Calculated properties

Within DFT-PBEsol, trigonal Ru2NiGe2Si [P3m1] is found to have a DOS near EF (about ±0.2 eV) of 0.967 states/eV per atom.
orthorhombic FeGeSi [Ima2] (+3.6% [001]/[100] shear strain) was studied in DFT-PBE, where its DOS near EF (about ±0.2 eV) equals 0.440 states/eV per atom, its spin polarization near the Fermi level equals -25.91 %, its maximum local spin moment equals 1.132 Bohr magnetons, its ΔE vs. the undeformed cell equals 3.733 meV/atom and its τ_shear equals 2.516 GPa.
TaNbGa6 [P4/mmm] (+3% biaxial strain in the (001) plane) was studied in DFT-r2SCAN, where its DOS near EF (about ±0.2 eV) equals 0.154 states/eV per atom, its ΔE vs. the undeformed cell equals 26.27 meV/atom and its avg. in-plane stress (+ = tension) equals 8.679 GPa.
trigonal tin molybdenum sulfide SnMoS4 [P3m1] was studied in DFT (LDA), where its DOS near EF (about ±0.2 eV) equals 0.224 states/eV per atom.
Within DFT-r2SCAN, cubic rubidium tungsten chloride Rb2WCl6 [Fm-3m] is found to have a DOS near EF (about ±0.2 eV) of 1.253 states/eV per atom.
Within DFT-PBE, bcc indium is found to have a DOS near EF (about ±0.2 eV) of 0.487 states/eV per atom, an average vF of 14.15 10⁵ m/s, an elastic stiffness constant C11 of 33.78 GPa, an elastic stiffness constant C12 of 34.47 GPa and an elastic stiffness constant C44 of 9.28 GPa.
Within rSCAN, antiperovskite Ti3TlC is found to have a DOS near EF (about ±0.2 eV) of 0.761 states/eV per atom.
Pd3Ni3GeSi2 [P-6] was studied in AM05, where its DOS near EF (about ±0.2 eV) equals 0.269 states/eV per atom.
hexagonal intermetallic CaCu5 [P6/mmm] (ε_biax = +1.5% in the (0001) plane, all other strains zero) was studied in DFT (LDA), where its DOS near EF (about ±0.2 eV) equals 0.412 states/eV per atom.
SnZnO2 [P-4m2] was studied in DFT-PBE, where its DOS near EF (about ±0.2 eV) equals 0.056 states/eV per atom.
trigonal VNbCN [P3m1] (under biaxial strain of +1.5% in the (11-20) plane) was studied in r2SCAN+rVV10, where its DOS near EF (about ±0.2 eV) equals 0.515 states/eV per atom and its average vF equals 3.423 10⁵ m/s.
orthorhombic ordered Nb0.5Ta0.5Si [Cmmm] was studied in DFT (LDA) (remark: doubtful), where its DOS near EF (about ±0.2 eV) equals 0.461 states/eV per atom.
Within DFT (LDA), MoP [P-6m2] (at 2.5 GPa) is found to have a DOS near EF (about ±0.2 eV) of 0.368 states/eV per atom and an average vF of 6.512 10⁵ m/s.
orthorhombic lead vanadium germanide PbV3Ge4 [Amm2] was studied in AM05, where its DOS near EF (about ±0.2 eV) equals 0.836 states/eV per atom, its spin polarization near the Fermi level equals 15.60 % and its maximum local spin moment equals 1.191 Bohr magnetons.
Within DFT-PBE, PdAuAgIn [F-43m] (-1.5% biaxial strain in the (111) plane) is found to have a DOS near EF (about ±0.2 eV) of 0.300 states/eV per atom and an average vF of 12.15 10⁵ m/s.
AuCu2 [P-3m1] (-1% uniaxial strain along [0001]) was studied in revPBE, where its DOS near EF (about ±0.2 eV) equals 0.294 states/eV per atom, its average vF equals 10.89 10⁵ m/s, its ΔE vs. the undeformed cell equals 0.590 meV/atom and its axial stress under uniaxial loading (tensile positive) equals -1.461 GPa.
rhombohedral intermetallic GdYPt2Sn2 [R3m] (in the GdYPt2Bi2 lattice) was studied in DFT-PBEsol, where its DOS near EF (about ±0.2 eV) equals 1.130 states/eV per atom, its spin polarization near the Fermi level equals -11.73 % and its maximum local spin moment equals 6.860 Bohr magnetons.
Within DFT-PBEsol, orthorhombic intermetallic Ni4AuCuSn2 [Amm2] (+1% [100] uniaxial strain) is found to have a DOS near EF (about ±0.2 eV) of 0.583 states/eV per atom, a ΔE vs. the undeformed cell of 0.519 meV/atom and an axial stress under uniaxial loading (tensile positive) of 1.338 GPa.
Within r2SCAN+rVV10, rhombohedral GaSbTe3 [R3m] is found to have a DOS near EF (about ±0.2 eV) of 0.271 states/eV per atom.
YbScSb4 [Amm2] was studied in DFT-PBE (remark: doubtful), where its DOS near EF (about ±0.2 eV) equals 0.579 states/eV per atom.
tetragonal thorium diantimonide (ThSb2) [P4/nmm] (in the ThBi2 lattice) was studied in DFT-r2SCAN, where its DOS near EF (about ±0.2 eV) equals 0.412 states/eV per atom.
CoNiGeSi [P21] (-0.8% biaxial strain in the (001) plane) was studied in WC, where its DOS near EF (about ±0.2 eV) equals 0.431 states/eV per atom, its ΔE vs. the undeformed cell equals 1.208 meV/atom and its avg. in-plane stress (+ = tension) equals -2.280 GPa.
Within DFT-PBE, rhombohedral intermetallic PtPdNi2 [R3m] is found to have a DOS near EF (about ±0.2 eV) of 1.516 states/eV per atom, an average vF of 2.761 10⁵ m/s, a spin polarization near the Fermi level of -65.25 % and a maximum local spin moment of 0.797 Bohr magnetons.
Within DFT (LDA), cubic hafnium nitride (HfN) [Fm-3m] (in the NbN lattice) is found to have a DOS near EF (about ±0.2 eV) of 0.276 states/eV per atom and an average vF of 11.78 10⁵ m/s.
tetragonal Ba122 [I4/mmm] was studied in DFT-PBE, where its DOS near EF (about ±0.2 eV) equals 0.703 states/eV per atom.
Within DFT-r2SCAN, LaPd2Si2 [I4/mmm] is found to have a DOS near EF (about ±0.2 eV) of 0.475 states/eV per atom.
Within DFT-PBE, tetragonal intermetallic Ru2Co3Ni3 [P-4m2] (in the Fe2Co3Ni3 lattice) is found to have a DOS near EF (about ±0.2 eV) of 1.476 states/eV per atom, a spin polarization near the Fermi level of -6.54 % and a maximum local spin moment of 1.228 Bohr magnetons.
Within DFT (LDA), Hg2STe [R3m] is found to have a DOS near EF (about ±0.2 eV) of 0.098 states/eV per atom, a Hill-averaged shear modulus GH of 13.28 GPa, a Hill Young's modulus EH of 36.77 GPa, an elastic stiffness constant C11 of 75.43 GPa, an elastic stiffness constant C12 of 41.44 GPa and an elastic stiffness constant C13 of 39.07 GPa.
Zr5Al2C3 [R-3m] (+1.6% biaxial strain in the (11-20) plane, other dimensions held) was studied in r2SCAN+D3(BJ), where its DOS near EF (about ±0.2 eV) equals 0.270 states/eV per atom.
Within DFT (LDA), tetragonal Zn4ZrP2As2 [P4/mmm] is found to have a DOS near EF (about ±0.2 eV) of 0.173 states/eV per atom.
tetragonal strontium hafnium niobium oxide Sr2HfNbO6 [P4/mmm] was studied in DFT-PBE, where its DOS near EF (about ±0.2 eV) equals 0.231 states/eV per atom.
Within AM05, C15 ZrV2 [Fd-3m] (under biaxial strain of -1.2% in the (001) plane) is found to have a DOS near EF (about ±0.2 eV) of 1.925 states/eV per atom, a ΔE vs. the undeformed cell of 1.462 meV/atom and an avg. in-plane stress (+ = tension) of -1.092 GPa.